Simulation summary

* Al4Ti8CN3 in P-3m1: r2SCAN+rVV10 crystallographic density Dx 4.29 g/cc, energy above the convex hull of competing phases 3 meV per atom, cohesion energy 5.97 eV atom⁻¹, density of states at the Fermi level 0.45 per eV per atom
* orthorhombic IrV: r2SCAN crystallographic density Dx 14.85 g/cc, energy above the convex hull of competing phases -47 meV per atom, cohesion energy 6.50 eV atom⁻¹, density of states at the Fermi level 0.38 per eV per atom
* PbCd2Rh in Fm-3m: r2SCAN crystallographic density Dx 10.81 g/cc, energy above the convex hull of competing phases 336 meV per atom, cohesion energy 2.42 eV atom⁻¹, density of states at the Fermi level 0.35 per eV per atom
* Y2PbO2 in I4/mmm: r2SCAN+rVV10 crystallographic density Dx 6.81 g/cc, energy above the convex hull of competing phases -24 meV per atom, cohesion energy 6.34 eV atom⁻¹, density of states at the Fermi level 0.24 per eV per atom
* Ni2CuTeO6 in P1: r2SCAN+U crystallographic density Dx 6.37 g/cc, energy above the convex hull of competing phases 31 meV per atom
* AgBr2 in P-1: r2SCAN+rVV10 crystallographic density Dx 5.46 g/cc, energy above the convex hull of competing phases 27 meV per atom, cohesion energy 2.33 eV atom⁻¹
* Ni3LaSi2 in Imma: r2SCAN crystallographic density Dx 7.02 g/cc, energy above the convex hull of competing phases 76 meV per atom, cohesion energy 5.18 eV atom⁻¹, density of states at the Fermi level 0.56 per eV per atom
* La4As2Br3 in P-3m1: vdW-DF-cx crystallographic density Dx 5.74 g/cc, energy above the convex hull of competing phases 4 meV per atom, density of states at the Fermi level 0.49 per eV per atom